DFT results

When CdI2-type silicon(IV) sulfide is calculated with the RPA on two polymorphs (on r2SCAN's orbitals), the energy above the other polymorph in the random phase approximation is 89 meV/atom.